{"formula": "Sb2S3", "sg": "Pna2_1", "experiment": "Sb2S3 (Pnma): smallest direct gap 1.72 eV (single crystal, direct, optical absorption)", "xc": "HSE06 hybrid DFT", "calculated E_g^dir [eV]": 2.03}